Task: estimate the transition-state theory on optB88-vdW//r2SCAN+rVV10 (no better than guessing on published processes) result for the initial uptake of bis(ethylcyclopentadienyl)ruthenium with no inhibitor on TiN(111), with a full layer of NH in the places of the next N versus methylated amorphous SiO2 (a model of SiOCH), with 2.8 Si-CH3 and 1.4 OH per nm² (precursor at 10 Pa) (remark: r2SCAN+rVV10 missed its lab check on sticking probabilities; first steps on ideal surfaces, not a film's selectivity; one patch of a glass that a learned potential made; the limits are for a further step that takes 1 s or no time; the slab may have a lower form; this approach missed its lab check on selectivity; uptake on NH-covered TiN may be too low; uptake on SiOCH may be too high).
Answer: lower limit of log10 of the uptake rate on NH-covered TiN over that on SiOCH (150 °C) -11.1 and upper limit of log10 of the uptake rate on NH-covered TiN over that on SiOCH (150 °C) -7.4